I1 K2 O6 Rb3 [C2/m, monoclinic] was studied in DFT-r2SCAN, where its mean Bader charge (Rb) equals 0.84 e, its mean Bader charge (K) equals 0.83 e, its mean Bader charge (I) equals 3.52 e and its mean Bader charge (O) equals -1.28 e.
Within DFT-r2SCAN, Au4 Bi1 La2 Sn1 [P-3m1, trigonal] is found to have a plasma frequency of 3.39 eV, a rms Fermi velocity of 5.34 ×10⁵ m/s, a resistivity times mean free path of 24.5 ×10⁻¹⁶ Ω m², a lowest plasma frequency of 2.71 eV, a highest plasma frequency of 3.69 eV and a resistivity times mean free path along best axis of 20.9 ×10⁻¹⁶ Ω m².
Sm2OSeF2 [P63/m] was studied in DFT-r2SCAN, where its formation energy equals -3.73 eV/atom.
Ca1 Ir2 Ta1 Ti1 [I-4m2, tetragonal] was studied in DFT-r2SCAN, where its shear modulus equals 47.5 GPa, its Young's modulus equals 129 GPa, its Poisson ratio equals 0.36, its density equals 10.9 g/cm³, its hydrostatic bulk modulus equals 153 GPa and its universal anisotropy index equals 0.31.
Within DFT-r2SCAN, B [P42/nnm] is found to have a states at the Fermi level of 0.28 per eV per atom.
S5 Se2 Y5 [C2/m, monoclinic] was studied in DFT-r2SCAN, where its mean Bader charge (Y) equals 1.96 e, its mean Bader charge (Se) equals -1.31 e and its mean Bader charge (S) equals -1.44 e.
Eu1 Pd1 Zn1 [Pnma, orthorhombic] was studied in DFT-r2SCAN, where its magnetisation equals 1.32 T and its spin polarisation at Fermi level equals 42 %.
Within DFT-r2SCAN, La3Al4Ge6 [P-3m1] is found to have a mean Bader basin volume (La) of 23.5 Å³, a mean Bader basin volume (Al) of 10.2 Å³ and a mean Bader basin volume (Ge) of 31.0 Å³.